First-principles data

Hole carriers in zavaritskite (BiOF) was studied in HSE06 + spin-orbit coupling, where its S (600 K, doping 1e+18 cm⁻³) equals 773 μV K⁻¹, its S (600 K, doping 1e+19 cm⁻³) equals 574 μV K⁻¹, its S (600 K, doping 1e+20 cm⁻³) equals 377 μV K⁻¹ and its S (600 K, doping 1e+21 cm⁻³) equals 184 μV K⁻¹.
Hole carriers in RhBO3 [R-3c] was studied in r2SCAN + spin-orbit coupling (remark: The undoped crystal's own electrons and holes change the coefficient by 10 μV/K or more up to 10¹⁸ per cm³ at 900 K, and the second set's often at heavier doping and lower temperature too. Those values hang on the gap, and on giving electrons and holes the same relaxation time. r2SCAN usually makes a gap too narrow. HSE06 gives these bands a gap of 3.13 eV), where its S (600 K, doping 1e+18 cm⁻³) equals 876 μV K⁻¹, its S (600 K, doping 1e+19 cm⁻³) equals 678 μV K⁻¹, its S (600 K, doping 1e+20 cm⁻³) equals 479 μV K⁻¹ and its S (600 K, doping 1e+21 cm⁻³) equals 281 μV K⁻¹.